DFT results

formula, system, functional, "nearest-neighbour distance d_NN of Pd (neighbour: O), charge -2 [Å]"
quartz-type GeO2, interstitial Pd (Pd_i), DD-RSH-CAM, 2.21